Sr$_3$Pd$_3$Sn (Cmcm) by r2SCAN => width of hyperbolic range 0.00 eV, mean interband ε2 from 800 to 2500 nm 34